{"formula": "WOSCl", "sg": "C2", "xc": "a switching path (energies and Berry phases in r2SCAN+rVV10)", "theoretical polarization switching field [MV/cm]": 1.3}
{"formula": "InLiSeS", "sg": "Pmm2", "xc": "a calculation of effective masses (r2SCAN on HSE06's structure, without spin-orbit coupling)", "effective hole mass mh* along the direction of smallest mass [m_0]": 0.36, "maximum eigenvalue of the hole effective-mass tensor [m_0]": 19.14, "VB1–VB2 splitting at the VBM [eV]": 0.37, "minimum same-k energy spacing from the lowest conduction band to the next near the conduction band minimum in r²SCAN [eV]": 1.53, "smallest separation ΔE_min to the next band for near-edge hole states [eV]": 0.29, "abs(Ec↑ − Ec↓) [eV]": 0.00}
{"formula": "Cu2SrGeSe4", "sg": "Ama2", "xc": "hybrid DFT (HSE06)", "calculated Eg^dir [eV]": 1.95, "crystallographic density Dx [g/cm^3]": 5.18, "energy above the convex hull of competing phases [meV/atom]": -12, "lab value": "density 5.279 g/cm³ (orthorhombic, single crystal, from X-ray cell)"}
{"formula": "ZnBaOTe", "sg": "R3m", "xc": "DFT (r2SCAN)", "magnetic moment [μB/atom]": 0.0}
{"formula": "Cu2Th3As2O4", "sg": "I4/mmm", "case": "temperature: 300", "xc": "Boltzmann equation in PET-MAD, on a structure that the potential relaxed and DFT didn't", "direction-averaged lattice thermal conductivity at room temperature from the phonon BTE with a machine-learning interatomic potential [W m⁻¹ K⁻¹]": 3.45, "maximum directional lattice thermal conductivity κ_lat at room temperature (BTE with MLIP force constants) [W m⁻¹ K⁻¹]": 4.60, "lattice thermal conductivity along the least conductive direction at room temperature (BTE, machine-learned potential) [W m⁻¹ K⁻¹]": 1.13, "κL anisotropy (max/min) at room temperature from the phonon BTE with an ML potential": 4.05, "MLIP-BTE average κ_lat at room temperature with no isotope scattering [W m⁻¹ K⁻¹]": 3.45, "average fractional linewidth Γ/ω at room temperature from the phonon BTE with an ML potential [%]": 3.4}
{"formula": "ZnTl2F4", "sg": "I4/mmm", "xc": "DFT (r2SCAN)", "remark": "without LO-TO splitting", "ω_max(Γ) [cm^-1]": 394}
{"formula": "PbScCs", "sg": "P4/nmm", "case": "temperature: 300, carriers: electrons, doping: 19", "xc": "DFT (r2SCAN)", "μe (AMSET, 300 K, second-best axis) [cm²/(V s)]": 5, "n-type electrical conductivity from AMSET at a carrier density of 10¹⁹ cm⁻³ and T = 300 K [S/cm]": 7.00, "deformation potential Ξ of the conduction band [eV]": 1.5, "ε∞ (AMSET input)": 10.6, "AMSET input static dielectric constant ε0": 15.4, "effective PO phonon energy ħω_PO [meV]": 12}
{"formula": "NaIrB", "sg": "P4/nmm", "xc": "DFT (r2SCAN)", "magnetic moment [μB/atom]": 0.0}
{"formula": "K7AuC58", "sg": "P2/m", "xc": "DFT (r2SCAN)", "magnetic moment [μB/atom]": 0.0}
{"formula": "CaTiO3", "sg": "R-3", "xc": "DFT (r2SCAN)", "formation energy [eV/atom]": -3.4, "lab value": "CaTiO3 (Pnma): formation enthalpy -397.4 kcal/mol"}
{"formula": "RhCoFe2", "sg": "Fm-3m", "xc": "DFT (r2SCAN)", "calculated VBM–CBM gap [eV]": 0.0}
{"formula": "Mo2TcC", "sg": "R-3m", "xc": "DFT (r2SCAN)", "magnetic moment [μB/atom]": 0.0}
{"formula": "MgScP8", "sg": "C2", "xc": "DFT-PBEsol", "magnetic moment [μB/atom]": 0.0}
{"formula": "IrFeY", "sg": "Imma", "xc": "DFT (r2SCAN)", "maximum local moment m_max [μB]": 2.91, "net magnetization [T]": 0.60, "abs((N_↑ − N_↓)/(N_↑ + N_↓)) at EF [%]": 30}
{"formula": "LiPHF5", "sg": "P1", "case": "gap: HSE06, wavelength: 157, thickness: 500", "xc": "DFT (r2SCAN)", "calculated Kane energy EP of the lowest direct interband transition [eV]": 2.10}
{"formula": "RaTeI", "sg": "P4bm", "xc": "r2SCAN+rVV10", "magnetic moment [μB/atom]": 0.0}